Crystal & Space group & Functional & Perceptual lightness L* & CIELAB a* & b* value & CIELAB chroma C* \\
\hline
Sr2Rh3CuSb4 & P-4m2 & r2SCAN meta-GGA & 72 & 5 & 13 & 14 \\
NiGa2Al6 & Immm & r2SCAN meta-GGA & 83 & -4 & -9 & 9 \\
HfMo2 & Fd-3m & r2SCAN meta-GGA & 84 & -2 & 1 & 2 \\
VPd3Pt2 & Cmmm & r2SCAN meta-GGA & 86 & 0.00 & 0.00 & 0.00 \\
HfPd3 & Pm-3m & r2SCAN meta-GGA & 82 & -3 & -3 & 4 \\
AgRh2S4 & Fd-3m & r2SCAN meta-GGA & 69 & -2 & -4 & 5 \\
ThBeSn & P63/mmc & r2SCAN meta-GGA & 74 & 2 & 1 & 2 \\
YPd8Zn2 & C2/m & r2SCAN meta-GGA & 81 & 0.00 & 3 & 3 \\
VFeZn & I4mm & r2SCAN meta-GGA & 79 & 0.00 & 2 & 2 \\
Mg4IrPt3 & P4/mmm & r2SCAN meta-GGA & 86 & -1 & 6 & 6 \\
Sr2PdCuN & P4/mmm & r2SCAN meta-GGA & 74 & -2 & -3 & 4 \\
Ba3Au3Ga2 & Cmcm & r2SCAN meta-GGA & 76 & 1 & 6 & 6 \\